Mo₄Au₃O₁₂ in Im3̄, on the lattice of Mo4Cu3O12; PBEsol; calculated VBM–CBM gap: 0.0 eV
TiAu₂ in I4/mmm, +1.2% shear strain between [100] and [001]; TM; electronic DOS in a window of about ±0.2 eV centered on the Fermi energy: 0.503 states/eV per atom; mean Fermi velocity ⟨v_F⟩: 2.675 10⁵ m/s; spin polarization P close to the Fermi level: 41.92 %; highest spin magnetic moment among all atomic sites: 0.316 μB; strain energy per atom: 0.601 meV atom⁻¹; shearing stress: 1.059 GPa
PbSnS₃ in P4/mbm; LC-ωPBE; calculated VBM–CBM gap: 4.7 eV [measured: PbSnS3 (orthorhombic, Pnma): band gap 1.05 eV]
NaCaIrH6 in P42/mmc; MACE-MPA-0 (machine-learned potential); G_H: 29.94 GPa; VRH-averaged elastic modulus E: 73.77 GPa; highest phonon frequency at q = 0 for the cell used in the calculation: 2086 cm⁻¹; energy relative to the F4̄3m ordering: 7.205 meV atom⁻¹; VRH Poisson's ratio: 0.232; speed of sound (longitudinal, polycrystalline): 4.335 km s⁻¹
Zr2GaC in P63/mmc; r2SCAN; volume: 17 Å^3/atom
LaLu₅Ru₄Ni₂ in I4/mmm; HSEsol; electronic DOS in a window of about ±0.4 eV centered on the Fermi energy: 0.354 states/eV per atom
SrFeBi₂O₆ in R3, +3% uniaxial strain along [0001]; r2SCAN; lattice parameter a: 5.729 angstrom; c-axis lattice parameter: 15.67 angstrom; D_calc: 7.354 g/cm³; average nearest-neighbor distance: 2.147 angstrom; shortest Bi–neighbor distance in the first coordination shell: 2.205 angstrom; maximum first-shell bond length around bismuth: 2.394 angstrom
ordered In₀.₂₅Al₀.₇₅Sb₀.₅As₀.₅ in R3m, -0.75% biaxial strain in the (0001) plane; PBEsol; strain energy per atom: 1.153 meV atom⁻¹; direction-averaged in-plane stress σ_ip (positive for tension): -0.905 GPa
PbReF₆ in R3̄m; PBEsol; electron effective mass m*: 1.61 m₀
MgPd₅Cd₂ in I4/mmm; PET-MAD-S 1.6 (machine-learned potential); volume: 16 Å^3/atom
Ti₃Co₅ in P4/mmm; mBEEF (remark: doubtful: it includes the strain energy of another functional's geometry); formation enthalpy: -0.4 eV/atom
ordered Mo₁.₅W₁.₅Si in R32; PBEsol+DMFT; max. long-lived d moment (PM state): 0.097 μB; largest instantaneous d-electron local moment: 1.719 μB; quasiparticle mass enhancement: 1.045
Pt₃Zn₂Sn in P3̄m1; HSE06; electronic DOS in a window of about ±0.2 eV centered on the Fermi energy: 0.309 states/eV per atom
epsilon-Ni₃N, +2% biaxial strain in the (10-10) plane; PBEsol+DMFT; max. long-lived d moment (PM state): 0.108 μB; largest instantaneous d-electron local moment: 1.074 μB; quasiparticle mass enhancement: 1.574
BaCeFe₂O₆ in P4/mmm; optB86b-vdW+SOC (remark: doubtful); highest spin magnetic moment among all atomic sites: 2.458 μB
C₈H₁₄O₄ in P1, at 0.5 GPa; rVV10 (remark: doubtful); electron effective mass m*: 5.75 m₀
BeCuSn₂As₄ in I4̄; PET-MAD-S 1.6 (machine-learned potential); C44: 42.06 GPa; VRH Poisson's ratio: 0.301; speed of sound (longitudinal, polycrystalline): 4.356 km s⁻¹; transverse elastic wave velocity in the polycrystal: 2.322 km s⁻¹; Debye characteristic temperature from elastic data: 271.5 K
CuAuBi₂Te₆ in Cm, +1.6% uniaxial strain along [001]; CHGNet 0.3.0 (machine-learned potential) (remark: doubtful: it relaxed to a cell whose proportions differ from the given one's by over 8%); volume: 33 Å^3/atom
YAl5B2N8 in P3m1; r2SCANh; calculated lowest direct band-gap energy E_dir: 3.148 eV
C₄H₁₀O in P1, at 3 GPa; r2SCAN+D3(BJ); calculated VBM–CBM gap: 6.9 eV
Hf₅Ga₂C₃ in R3̄m; MACE-MPA-0 (machine-learned potential); lowest zone-center optical phonon frequency (negative if imaginary): 45.18 cm⁻¹
Ag₂SnCl₆ in R3̄, -3% biaxial strain in the (0001) plane, other dimensions held; r2SCAN+D3(BJ); electron effective mass m*: 0.55 m₀
ordered Ba₁.₅Sr₀.₅GeO₃ in P3̄m1, -1% biaxial strain in the (10-10) plane; r2SCAN (remark: doubtful); electron effective mass m*: 0.76 m₀
TlAt in Fm3̄m; PBEsol+SOC; electron effective mass m*: 0.14 m₀
In₄SnSe₈ in R3m; HSE06; calculated lowest direct band-gap energy E_dir: 0.519 eV
Mg2SO4 in P2/c; MACE-MPA-0+D3(BJ) (machine-learned potential); G_H: 25.21 GPa; VRH-averaged elastic modulus E: 63.48 GPa; VRH Poisson's ratio: 0.259; speed of sound (longitudinal, polycrystalline): 5.746 km s⁻¹; transverse elastic wave velocity in the polycrystal: 3.277 km s⁻¹; Debye characteristic temperature from elastic data: 443.4 K
RhGe₂ in Fm3̄m; PET-OMat-S (machine-learned potential); formation enthalpy: -0.3 eV/atom
SrMgAg₂Ga₂ in P3̄m1; PET-OMat-S (machine-learned potential); G_H: 24.07 GPa; VRH-averaged elastic modulus E: 61.60 GPa; C11: 97.40 GPa; C12: 39.41 GPa; C13: 23.67 GPa; C33: 64.81 GPa
Nb₂AlC MAX phase; PBEsol; D_calc: 6.527 g/cm³; average nearest-neighbor distance: 2.340 angstrom; lattice parameter a: 3.089 angstrom; c-axis lattice parameter: 13.84 angstrom; ⟨d_NN⟩ (Nb site, 3-fold coordination): 2.168 angstrom [measured: density 6.44 g/cm³ (ceramic), a = 3.107, c = 13.888 Å (polycrystal, aluminium-poor samples)]
BaZrIrAl in F4̄3m; WC (remark: doubtful: the cell is unstable against strain in DFT); C11: 140.7 GPa; C12: 87.76 GPa; C44: -19.48 GPa
Ni₃Sb₄ in C2/m, at 7.5 GPa; r2SCAN; lattice parameter a: 12.03 angstrom; unit-cell parameter b: 3.952 angstrom; c-axis lattice parameter: 5.332 angstrom; D_calc: 8.992 g/cm³; average nearest-neighbor distance: 2.543 angstrom; shortest Sb–neighbor distance in the first coordination shell: 2.502 angstrom
Cs₃MoO₃Cl₃ in R3; PET-MAD-S 1.6+D3(BJ) (machine-learned potential); volume: 28 Å^3/atom